First-principles data

According to HSE06, a vacancy of Cd in zinc-blende CdTe in F-43m (net spin 0 μB at charge 0 and 1 μB at charge -1) (remark: one charge is never the lowest (negative U); one vibration describes it poorly; such values missed their lab check) has an effective phonon energy (charge 0, along the 0/-1 configuration coordinate) of 16 meV and an effective phonon energy (charge -1, along the 0/-1 configuration coordinate) of 14 meV.
According to r2SCAN+rVV10, a shorted capacitor of tetragonal (P42/nmc) ZrO2 (100) between N-ended TiN(111) electrodes (8 cation planes thick, clamped to the polar phase's lattice, pseudocubic indices, fourfold axis in the plane along the polar phase's long axis, rock-salt TiN strained to fit the film, abrupt single-domain model, at the wider of its two interfaces) (remark: not checked against measurements; an electrode reconstructed; the film reconstructed here) has an areal density of contacts from the film's Zr to the electrode's Ti of 13.8 per nm², a shortest length of contacts from the film's Zr to the electrode's Ti of 3.00 Å and a mean length of contacts from the film's Zr to the electrode's Ti of 3.48 Å.
At the RPBE ΔSCF on r2SCAN+rVV10 geometries level, a C atom (in CH3In; bonded to 3 H and In) of reacted InMe3 (split into CH3In (on Pd) and 2 × CH3 (on Pd)) on adsorbate-free Pd (111) facet (at a coverage of 0.95/nm²) (remark: its lab check passed, but had no case like this; other products may be lower; a charge-transfer final state, so the main line may lie higher) shows a core-level C 1s binding energy (from the Fermi level, calibrated to one measured line) of 283.66 eV.
At the ωB97X-D3(BJ) level, gaseous Hf(N(CH3)2)2(NH2NH)Cp shows a dipole moment of 2.45 D.
At the LAK ΔSCF on r2SCAN geometries level, a random atom in amorphous In-Ga-Zn-O (In:Ga:Zn = 1:3:2) (pristine) (remark: not checked against measurements; a learned potential made the glass) shows a core-level O 1s binding-energy shift (relative to its element's mean in the defect-free film, mean over 64 sites) of 0.00 eV, a core-level O 1s binding-energy shift (relative to its element's mean in the defect-free film, lowest of 64 sites) of -0.88 eV, a core-level O 1s binding-energy shift (relative to its element's mean in the defect-free film, highest of 64 sites) of 0.95 eV, a scatter (1σ) of the core-level O 1s binding-energy shift (over 64 sites) of 0.40 eV, a core-level O 1s binding-energy shift (relative to its element's mean in the defect-free film, mean over the 17 sites where it's bonded to 2 Ga and 1 Zn) of 0.20 eV and a core-level O 1s binding-energy shift (relative to its element's mean in the defect-free film, mean over the 7 sites where it's bonded to 3 Ga) of 0.45 eV.
At the PBEsol on HSE06 geometries level, a Mg dopant on a Hf site next to a W dopant on a Hf site in monoclinic HfO2 (charge -2, spin 1, about C1 symmetry, nucleus: W with 7 O at 1.96 to 2.22 Å, part of the defect and with the most spin) shows a net spin on the atom (in its Voronoi cell) of 1.355 electrons.
At the PBEsol on HSE06 geometries level, a Li dopant on a Ga site next to the F interstitial in GaN (charge -2, spin 1/2, about Cs symmetry, nucleus: Ga with 4 N at 1.88 to 1.97 Å, 1.88 Å from the atom with the most spin) shows a quadrupole coupling eQVzz/h of ⁶⁹Ga of 19.5 MHz and a net spin on the atom (in its Voronoi cell) of 0.001 electrons.
At the HISS level, Ge on Si's site next to N on Si's site in diamond cubic Si in Fd-3m (net spin 1 μB at charge 0 and 0 μB at charge -1) (remark: such values missed their lab check) shows a vertical photoionization energy (electron release from charge -1) of 0.60 eV, a vertical emission energy if radiative (hole capture at charge -1) of 0.82 eV and a vertical photoionization energy (hole release from charge 0) of 1.40 eV.
At the r2SCAN level, an O atom (bonded to 2 In and 2 Zn; 3.10 Å from the defect) at an O vacancy holding one H (charge +1; as H on metal; the missing O was bonded to 1 In and 2 Ga; nearest metals Ga at 1.7 Å, Ga at 2.2 Å, In at 2.3 Å, In at 3.0 Å and Zn at 3.4 Å) in amorphous In-Ga-Zn-O (In:Ga:Zn = 2:1:1) (remark: such values missed their lab check; a learned potential made the glass) shows a quadrupole coupling C_Q of ¹⁷O of 3.33 MHz and a field-gradient asymmetry η of 0.61.
According to DD-PBE0 on HSE06 geometries, an Os dopant on a Ti site in rutile TiO2 (charge +1, spin 3/2, about D2h symmetry, nucleus: Ti with 6 O at 1.93 to 2.00 Å, 3.59 Å from the atom with the most spin, mean of 4 alike) (remark: not checked against measurements) has a quadrupole coupling eQVzz/h of ⁴⁷Ti of -19.0 MHz.
At the r2SCAN + Kubo-Greenwood on PBEsol geometries level, Sn randomly substituted for Al in cubic NiAl in Pm-3m (6.1 defects per 100 lattice sites, i.e. 12% of the Al sublattice, static lattice, directionally averaged) shows a residual resistivity of 4.5 μΩ cm and a residual resistivity per defect concentration of 0.73 μΩ cm per % of sites.
At the PBEsol level, the step along [1-10] on the (110) surface of MoSi2 (C11b structure, unreconstructed, one layer high, from the vicinal (3 3 -2) surface with terraces 11.7 Å wide, second lowest-energy edge termination in PBEsol at midway chemical potentials, whose least coordinated atom is Si with 5 neighbours, stoichiometric) (remark: the same calculation in r2SCAN+rVV10 missed its lab check) shows a step formation energy per period of 757 meV and a step formation energy per length of 167.8 meV/Å.
According to harmonic transition-state theory on r2SCAN+rVV10//rev-vdW-DF2, AlCl(ads) → Al(ads) + Cl(ads) on Ni2Al3(10-11) (Al termination) (remark: the same calculation in rev-vdW-DF2 missed its lab check on barriers; the saddle has no imaginary mode on a rigid slab) has a log10 of the forward rate constant in s⁻¹ (200 °C) of 6.9, a log10 of the forward rate constant in s⁻¹ (300 °C) of 7.9, a log10 of the forward rate constant in s⁻¹ (400 °C) of 8.6, a log10 of the backward rate constant in s⁻¹ (300 °C, per site at unit coverages) of 5.3 and a log10 of the reaction probability per collision from the gas (300 °C) of 0.0.
At the transition-state theory with Eckart tunneling on ωB97M-V//ωB97X-D3(BJ) level, the gas-phase ligand exchange Rh(CH2CHCH2)3 + Al(N(CH3)2)3 → Rh(CH2CHCH2)2(N(CH3)2) + Al(CH2CHCH2)(N(CH3)2)2 (remark: not checked against measurements; in ωB97M-V at 300 °C it's limited by the products' separation, so only an upper bound) shows a log10 of the reaction probability per collision (100 °C, high-pressure limit) of -20.4, a log10 of the reaction probability per collision (200 °C, high-pressure limit) of -15.8, a log10 of the reaction probability per collision (300 °C, high-pressure limit) of -12.8 and a log10 of the reaction probability per collision (400 °C, high-pressure limit) of -11.0.
According to DD-RSH-CAM, a Mo dopant on a Ga site in tetragonal ordered Ga0.5Al0.5Sb in P-4m2 (ordered alloy) has a distance from the Mo atom to its nearest neighbour, Sb (charge +1) of 2.67 Å, a displacement of the Mo atom from the lattice site (charge +1) of 0.07 Å, a distance from the Mo atom to its nearest neighbour, Sb (charge 0) of 2.70 Å, a displacement of the Mo atom from the lattice site (charge 0) of 0.15 Å, a distance from the Mo atom to its nearest neighbour, Sb (charge -1) of 2.72 Å and a displacement of the Mo atom from the lattice site (charge -1) of 0.05 Å.
According to PBEsol on HSE06 geometries, an O vacancy (charge 0; 0.4 Å into the amorphous SiO2 from the interface; nearest its centre are Si at 1.4 Å, Si at 1.4 Å and O at 2.3 Å) in a stack of SiO2 film on Si3N4 (remark: atoms' shifts narrowly missed their lab check; one small model of the interface) has an initial-state Si 2p binding-energy shift caused by the defect (one atom 1.4 Å from the defect's centre, the lower in value of 2 sorts there) of -0.27 eV, an initial-state Si 2p binding-energy shift caused by the defect (one atom 1.4 Å from the defect's centre, the higher in value of 2 sorts there) of -0.06 eV, an initial-state O 1s binding-energy shift caused by the defect (one atom 2.3 Å from the defect's centre) of 0.09 eV, an initial-state O 1s binding-energy shift caused by the defect (one atom 2.4 Å from the defect's centre) of 0.01 eV, an initial-state O 1s binding-energy shift caused by the defect (one atom 2.5 Å from the defect's centre) of 0.06 eV and an initial-state O 1s binding-energy shift caused by the defect (one atom 2.6 Å from the defect's centre) of -0.08 eV.
At the DD-RSH-CAM level, a Mo dopant on a Mg site in cubic ordered Mg0.75Cd0.25Te in P-43m (ordered alloy) shows a highest stable charge of 2 e and a lowest stable charge of -1 e.
At the r2SCAN+rVV10 level, cubic rocksalt (B1) AlN with gallium and lanthanum substituting 8.33% and 8.33% of the cations, respectively (0 GPa, Al40Ga4La4N48 quasirandom supercell, single configuration) shows a mean Bader charge of Al of 2.52 e, a mean Bader charge of La of 1.79 e, a mean Bader charge of Ga of 1.69 e and a mean Bader charge of N of -2.39 e.
At the PW6B95-D3(BJ)//ωB97X-D3(BJ) level, gaseous Co(SiHCl2)(acac) (acac: acetylacetonate) shows an energy of the doublet relative to the quartet of 24.0 kJ/mol.
At the DD-r2SCAN level, a C dopant on an Al site in AlN (total spin moment of 0 μB in the +1 charge state and 1 μB in the 0 charge state) (remark: such values missed their lab check) shows a vertical photoionization energy (electron release from charge 0) of 3.81 eV and a vertical emission energy if radiative (hole capture at charge 0) of 2.84 eV.
According to LDA, HfO2 (polar orthorhombic Pca2₁) doped with Y on 6.25% of the cation sublattice and charge-balanced by vacancies on 1.56% of O sites (Hf30Y2O63 SQS (one configuration), (111) film strained biaxially by +1%, collective polarization reversal with role reversal of polar and spacer layers) (remark: not checked against measurements) has an energy of the reversed state relative to the start, with the dopants left in place of 15.6 meV per formula unit and a spontaneous polarization (half the charge switched along c) of 49.1 μC/cm².
At the ωB97M-V/SMD//B3LYP-D4 level, the oxidation of the Si-Si bond in the silicon cluster model Si(SiH3)F2-SiH3 by H2O2 in aqueous solution (1 M etchant, +4 explicit H2O, multi-step oxidation) (remark: this method missed its lab check) shows a Gibbs energy of the reactant complex relative to the separated reactants (25 °C) of 23.7 kJ/mol, a Gibbs energy of the first transition state relative to the separated reactants (Si-O forms and H transfer, 25 °C) of 34.8 kJ/mol, a Gibbs energy of the intermediate relative to the separated reactants (adduct, 25 °C) of 32.7 kJ/mol, a Gibbs energy of the second transition state relative to the separated reactants (Si-O forms, Si-Si breaks, O-O breaks and H transfer, 25 °C) of 58.9 kJ/mol and a Gibbs energy of the product complex relative to the separated reactants (25 °C) of -523.4 kJ/mol.
At the r2SCAN + harmonic transition-state theory level, a near-interface Si dangling bond with three C neighbours in SiO2 on the polar 4H-SiC surfaces (0.8 Å into the 4H-SiC from interface 1, the Si face, (0001), of 4H-SiC against SiO2, total charge 0, reaction: among the atoms of Si-H + H2S, a step that breaks Si-H and S-H and forms Si-H, Si-S and O-H) (remark: one path at one site in one model; a more direct path may be much lower; only H's modes are counted; no tunnelling; not checked against measurements) shows a kinetic isotope effect on the forward rate, hydrogen over deuterium (at 125 °C) of 1.9, a kinetic isotope effect on the forward rate, hydrogen over deuterium (at 400 °C) of 1.6, a kinetic isotope effect on the reverse rate, hydrogen over deuterium (at 125 °C) of 2.4 and a kinetic isotope effect on the reverse rate, hydrogen over deuterium (at 400 °C) of 1.7.
According to HSE06 on r2SCAN geometries, a Zn atom (bonded to 4 O; 3.22 Å from the defect) at an O vacancy (charge 0; the missing O was bonded to 2 Ga and 1 Zn; nearest metals Ga at 1.5 Å, Zn at 1.8 Å, In at 2.5 Å, Ga at 3.0 Å and Zn at 3.2 Å) in amorphous In-Ga-Zn-O (In:Ga:Zn = 2:3:1) (remark: such values missed their lab check; a learned potential made the glass) has a quadrupole coupling C_Q of ⁶⁷Zn of -30.9 MHz.
According to RPBE, Ti diffusion along the (11-21)[1-100] symmetric tilt grain boundary in hcp Ru (remark: the same calculation in r2SCAN missed its lab check) has an activation energy including any defect formation (along [1-100]) of 3.03 eV, an activation energy including any defect formation (along [11-2-6]) of 3.05 eV, an activation energy in the easiest direction minus the bulk's of -1.69 eV and an activation energy in the easiest direction minus the bulk's, plus the segregation energy of -2.08 eV.
At the G0W0@ωB97X-D3(BJ)//ωB97X-D3(BJ) level, gaseous RhCp(CO)(NCMe) (name: (acetonitrile)(carbonyl)(cyclopentadienyl)rhodium) (remark: not checked against measurements) shows a binding energy of occupied level 19 (counted from the highest, with levels of like energy grouped) of 25.4 eV, a binding energy of occupied level 20 (counted from the highest, with levels of like energy grouped) of 26.5 eV, a binding energy of occupied level 21 (counted from the highest, with levels of like energy grouped) of 29.4 eV and a binding energy of occupied level 22 (counted from the highest, with levels of like energy grouped) of 33.2 eV.
According to r2SCAN, P42/nmc tetragonal HfO2 containing 6.25% aluminum and 3.12% tungsten on the metal sites (0 GPa, Hf29Al2WO64 quasirandom supercell, single configuration) (remark: the same calculation in r2SCAN+rVV10 missed its lab check; the tetragonal cell is distorted, and is tetragonal only on average) has a mean static permittivity (at fixed strain) of 24.3, a lowest principal static permittivity (at fixed strain) of 16.4, a middle principal static permittivity (at fixed strain) of 26.3 and a highest principal static permittivity (at fixed strain) of 30.4.
At the r2SCAN level, titanium-doped Ga2O3 in the α (R-3c) phase (Ti on 6.25% of Ga sites, 2.6×10²¹ Ti atoms per cm³) (periodic array of neutral dopants, at the undoped r2SCAN lattice, a competing form, site symmetry 3) (remark: not checked against measurements) shows an energy relative to the preferred form with site symmetry 1 of 0.19 eV, a mean nearest-neighbor distance of Ti of 2.034 Å, a shortest nearest-neighbor distance of Ti of 1.980 Å, a longest nearest-neighbor distance of Ti of 2.089 Å, a displacement of Ti from the lattice site of 0.02 Å and a magnetic moment per dopant of 0.95 μB.
According to optB88-vdW//rev-vdW-DF2, the reaction Ir(acac)(CO)2* → Ir(CH3C(O)CHC(CH2)O)(CO)2* + H* on Ir(100) (acac: acetylacetonate) (remark: the same calculation in rev-vdW-DF2 missed its lab check; it probably has a faster way to split) has an activation barrier from the adsorbed reactant of 0.68 eV and an energy of the transition state relative to the gas-phase reactant of -2.69 eV.
According to ωB97M-V/SMD//B3LYP-D4, the aqueous cleavage of the Si-N bond of Si(OH)F2-NHSiH3 (a cluster model of silicon nitride) by H2PO4⁻ (3 further explicit waters, etchant at 1 mol/L, associative path) (remark: this method missed its lab check) has a Gibbs energy of the product complex relative to the separated reactants (25 °C) of -25.2 kJ/mol.
At the r2SCAN+rVV10//rev-vdW-DF2 level, the reaction Mo(CH2CHCH2)Cp(CO)2* + O* → Mo(CH2CHCH2)(CO)2* + cyclo[CH(O)CHCHCHCH]* on Mo(321) (remark: the same calculation in rev-vdW-DF2 missed its lab check; an adsorbate's ring lies on the surface, and has nearly left its metal; the barrier may be far too high, as the path may not begin at the reactant's lowest pose; only an estimate, as no saddle converged) shows an activation barrier from the separately adsorbed reactants of 2.66 eV.
At the ωB97M-V//r2SCAN+rVV10 level, the reaction O-Fe(C5H5)* + H2O + H2O → O-Fe(OH)* + CpH + H2O (co-reactant's ligand exchange; following O-H* + FeCp2 → O-Fe(C5H5)* + CpH; the grafted Fe is bonded to one O and one OH of the surface) on α-cristobalite SiO2(101) surface with a single-silanol density of 4.9 nm⁻² (1.63 nm² simulation cell) (remark: not checked against measurements) shows a co-adsorption energy of both molecules before reaction (negative if bound) of -1.51 eV, a reaction energy (from the separated reactants to the separated products) of 0.18 eV, a reaction energy (from the separated reactants to the adsorbed products, before desorption) of -1.23 eV and a desorption energy of both gaseous products of 1.41 eV.